crystal, symmetry, method, remark, ω_max(Γ) [cm-1]
HfPt₅Al₄, No. 123, DFT (PBEsol), without LO-TO splitting, 356